[HSE06 hybrid DFT] β-Ga₂O₃ (#12), pair made of N replacing O and Ca replacing Ga (N_O–Ca_Ga), charge +3, spin 1/2, on the O site with 3 Ga at a mean 1.91 Å and the Ga site with 6 O at a mean 2.00 Å, about C1 symmetry, nucleus: Ga with 3 O at 1.78 to 1.79 Å and 1 N at 2.24 Å, 2.24 Å from the atom with the most spin: e²qQ/h for ⁶⁹Ga = 82.2 MHz, EFG asymmetry parameter η = 0.02, Voronoi atomic spin population ρ = 0.003 electrons, s-orbital spin population in the atom's PAW sphere = -0.001 electrons, d-orbital spin population in the atom's PAW sphere = 0.004 electrons
[binary-encounter-Bethe (BEB) theory on G0W0 levels//ωB97X-D3(BJ)] gaseous SiH3(NsBu2), name: (di-sec-butylamino)silane (DSBAS) (remark: not checked against measurements): electron-impact ionization rate constant (Maxwellian EEDF, Te = 2 eV) = 6.6e-16 m³/s, electron-impact ionization rate constant (Maxwellian EEDF, Te = 3 eV) = 5.5e-15 m³/s, electron-impact ionization rate constant (Maxwellian EEDF, Te = 5 eV) = 3.8e-14 m³/s, electron-impact ionization rate constant (Maxwellian EEDF, Te = 10 eV) = 2.1e-13 m³/s
[ωB97M-V//ωB97X-D3(BJ)] gas-phase dissociation IrCp(CO)(NCMe)⁺ (rearranged) → IrCp(CO)⁺ + MeCN, NCMe: acetonitrile (remark: not checked against measurements): dissociation energy (T = 0 K) = 2.50 eV
[rev-vdW-DF2] Si2H6 adsorbed on Si-terminated NbSi2(10-12) precovered with 7.8 CH3O per nm², 1.53 nm² cell (remark: the surface itself rearranges; an adsorbed state may be short-lived; it may split as it lands): q_Bader(ads) = 0.01 e, ΔWF on adsorption = 0.05 eV, highest harmonic vibrational frequency of the adsorbate = 2166 1/cm